Calculated properties

Task: estimate the r²SCAN on HSE06 geometries result for the Mn_Ga defect in wurtzite GaN (charge +2, spin 1, about C3v symmetry, nucleus: Ga with 4 N at 1.93 to 2.04 Å, 3.21 Å from the atom with the most spin, mean of 3 alike).
Answer: ⁶⁹Ga nuclear quadrupole coupling eQV_zz/h 28.0 MHz and net unpaired spin inside the atomic Voronoi polyhedron 0.009 electrons

Q: What does r²SCAN on HSE06 geometries give for Mn on Ga's site in beta-Ga2O3 [C2/m] (charge +1, spin 3/2, on the Ga site with 6 O at a mean 2.00 Å, about Cs symmetry, nucleus: Ga with 6 O at 1.92 to 2.13 Å, 3.1 Å from the atom with the most spin, mean of 2 alike)?
A: The ⁶⁹Ga nuclear quadrupole coupling eQV_zz/h is 10.4 MHz and the net unpaired spin inside the atomic Voronoi polyhedron is 0.004 electrons.